Compound & Symmetry & Theory & Remark & Result \\
\hline
RbCuS (rubidium copper sulfide) & P6$_{3}$/mmc, No. 194 & vdW-DF2 & - & wavenumber of the lowest-lying optical phonon at the Brillouin zone centre (negative if imaginary) 56.55 1/cm \\
intermetallic Hf$_{2}$PdIn & P4/mmm, No. 123 & rSCAN & - & volume per atom 19.5 Å³ per atom \\
intermetallic Sr$_{2}$PdGa$_{3}$ & P$\bar{6}$m2, No. 187 & PBEsol & - & basal-plane resistivity scaling figure of merit (ρ$_{0λ}$) 12.61 10⁻¹⁶ Ω m²; bulk resistivity × MFP, c direction 16.28 10⁻¹⁶ Ω m²; isotropic Poisson ratio (VRH) 0.280; longitudinal sound velocity v$_{l}$ (polycrystalline) 3.869 km/s; S-wave velocity of the polycrystalline material 2.139 km/s; elastic Debye temperature θ$_{D}$ 244.8 K \\
CaCu$_{2}$As$_{2}$ (calcium copper arsenide) & P$\bar{3}$m1, No. 164 & MACE-MPA-0 (machine-learned potential) & - & wavenumber of the lowest-lying optical phonon at the Brillouin zone centre (negative if imaginary) 56.01 1/cm \\
SnPb3F4Br4 & Cm & rVV10 & - & volume per atom 26.9 Å³ per atom \\
YHfPt$_{4}$Ge$_{2}$ (yttrium hafnium platinum germanide) & P$\bar{6}$m2, No. 187 & BEEF-vdW & - & density of states within about 0.2 eV of the Fermi energy 0.243 states/eV per atom \\
lautite (CuAsS) & - & HSE06 & doubtful & theoretical minimum direct energy gap 0.978 eV \\
intermetallic ZrAgAl & P$\bar{6}$m2, No. 187 & HSE06 & - & bulk modulus B 114 GPa \\